Computed values

| compound | case | method | remark | result |
|---|---|---|---|---|
| isolated slab with 2 metal-atom layers built from bulk P42/nmc HfO₂ in the (001) orientation | hkl in the 3.6 × 3.6 × 5.2 Å cell setting, O → 2 F substitution at a coverage of 2 per 25 Å² on each surface | r2SCAN+rVV10 | not checked against measurements; the film left that phase as it relaxed, and what it became depends on the search | area-normalized excess energy ΔE/2A (average of both faces, relative to the crystal and free HF and H₂O at 0 K) -1.434 J/m^2; relative energy ΔE with the bulk m-phase (P21/c) and isolated HF and H₂O at 0 K as reference states -1010.0 meV per cation; absolute difference in E_vac between the top and bottom surfaces 0.00 eV |
| isolated slab with 8 metal-atom layers built from bulk ferroelectric Pca21 Hf₀.₅Zr₀.₅O₂ in the (011) orientation | c as the polar axis, Hf layers alternating with Zr layers, each surface carrying 3 adsorbed HCl per 37 Å² | LDA on r2SCAN+rVV10 geometries | not checked against measurements; includes the effect of the field from its faces' net charge; it may have no barrier to the lower form; only metastable | surface excess energy per unit area relative to the parent crystal and gaseous HCl at 0 K, averaged over both sides -0.257 J/m^2; formation energy relative to monoclinic P21/c bulk and gas-phase HCl at 0 K -31.7 meV per cation |
| isolated slab with 8 metal-atom layers built from bulk ferroelectric Pca21 ZrO₂ in the (101) orientation | polar c axis, coverage of 3 H₂O per 37 Å² on each face | r2SCAN on r2SCAN+rVV10 geometries | not checked against measurements; includes the effect of the field from its faces' net charge; it may have no barrier to the lower form; only metastable | surface excess energy per unit area relative to the parent crystal and gaseous H₂O at 0 K, averaged over both sides 0.041 J/m^2; formation energy relative to monoclinic P21/c bulk and gas-phase H₂O at 0 K 62.0 meV per cation |